Computed values

Within DFT-PBE, TaNbAsP (space group Pmm2) (1 + 1 superlattice) is found to have a D_calc of 9.390 g cm⁻³, an average nearest-neighbor distance of 2.562 angstrom, a lattice parameter a of 3.382 angstrom, a lattice parameter b of 3.425 angstrom, a c-axis lattice parameter of 11.60 angstrom and an average distance d_avg from Nb to the 6 nearest atoms of 2.588 angstrom. NaLiAs2Se4 (space group Cm) (1 + 1 superlattice) was studied in DFT-PBEsol, where its E_form equals -0.52 eV/atom.